DFT results

1. Sb3 Ti2 Zn1 (space group P-4m2), gold atom occupying a zinc lattice site, sublattice concentration 1/4: r2SCAN+SOC electronic density of states near the Fermi level (within about 0.4 eV) 0.628 states/eV per atom
2. K2TiF5 (space group Immm), (100) surface, 8.0 Å film: HSE06 magnetic moment 0.12 μB/atom
3. SrLaAgSSe2 (space group Cmcm), I substituting for Se, 1 in 12: r2SCAN theoretical widest band gap in the vicinity of the Fermi level 1.931 eV, theoretical gap between the highest occupied and lowest unoccupied levels 0.000 eV
4. Pd1 Si3 Ti3 V1 (space group Pm): r2SCAN electronic density of states near the Fermi level (within about 0.4 eV) 0.843 states/eV per atom
5. Pb3 S3 Se1 Sn1 (space group R3m), (11-20)-oriented surface, 4.2 Å thin film: HISS+SOC E_vac − E_CBM 3.37 eV
6. Li3 O4 Ta1 (space group I-43m), magnesium atom occupying a lithium lattice site, sublattice concentration 1/12: TASK M_tot per cell 1 μB, maximum atom-resolved spin moment 0.380 μB
7. Mn4FeAl5 (space group P4/mmm), (110) surface, 7.9 Å film: HSE06 theoretical band-gap energy 0.00 eV
8. Au4Ag7Sb (space group C2/m), neutral Ag vacancy (site 2 of 4), 36-atom cell: HSE06 electronic density of states near the Fermi level (within about 0.4 eV) 0.221 states/eV per atom
9. Ta3S4 (space group P63/m): r2SCAN cell volume per atom 19.2 Å³ per atom
10. Br5 Cu1 Li4 (space group R3m), selenium atom occupying a bromine lattice site (site 3 of 5), sublattice concentration 1/15: HSE06 (remark: doubtful: it includes the strain energy of another functional's geometry) ΔE_sub 1.63 eV
11. NaBe4As3 (space group P4/mmm), neutral H interstitial, 64-atom cell: DD-r2SCANH (remark: doubtful: differences from other cells or methods may come from unequal k-meshes, smearings or other settings) maximum atom-resolved spin moment 0.569 μB
12. C2 Si1 Ti1 (space group P-4m2), neutral silicon-site vacancy, 32-atom host supercell, chemical potentials taken from the elemental phases: optB88-vdW (remark: doubtful: it includes the strain energy of another functional's geometry) formation energy 7.33 eV
13. Fe1 Ni1 (space group I41/amd), (110)-oriented surface, 9.9 Å thin film: PBEsol+DMFT largest long-lived d-shell local moment in the paramagnetic state 2.747 μB, largest equal-time local magnetic moment of any d shell 2.884 μB
14. Ta6RhPt5 (space group Immm): PBEsol cell volume per atom 15.8 Å³ per atom
15. Ba3 Hg1 P4 Zn1 (space group Cm): r2SCAN cell volume per atom 26.9 Å³ per atom
16. Mo8 Ta3 W1 (space group P1), neutral tantalum-site vacancy (site 2 of 3), 24-atom host supercell, chemical potentials taken from the elemental phases: BEEF-vdW (remark: doubtful: it includes the strain energy of another functional's geometry) formation energy 4.00 eV
17. Ca3 N8 Na1 Ta4 (space group R-3m): PBEsol formation energy per atom -1.32 eV per atom
18. As1 Ni2 Sn1 (space group Pmmn), (001)-oriented surface, 19.5 Å thin film: LDA (remark: doubtful: it includes the strain energy of another functional's geometry) γ_surf 1.27 J/m2
19. Ca1 Li1 Sb1 (space group Pnma), (001)-oriented surface, 12.3 Å thin film: PBEsol average nearest-neighbour interatomic distance 2.864 Å, z_max − z_min of the slab's atomic positions 11.00 Å, minimum distance between any two atoms 2.714 Å
20. Mg4Zn3 (space group P6/mmm): PBEsol electronic density of states near the Fermi level (within about 0.4 eV) 0.320 states/eV per atom
21. Ta8 W1 (space group I4/mmm), (100)-oriented surface, 19.6 Å thin film: HSE06 electron work function 3.76 eV
22. Pd1 Pt1 Sc1 Zr1 (space group F-43m), (110)-oriented surface, 9.3 Å thin film: PET-OMAD-S (machine-learned potential) γ_surf 1.25 J/m2
23. Au5 Ca4 Si3 (space group Cm): HSE06 electronic density of states near the Fermi level (within about 0.4 eV) 0.254 states/eV per atom
24. BaGaSnH (space group P3m1), Bi substituting for Sn, 1 in 9: HSE06 (remark: doubtful) ΔE_sub 0.48 eV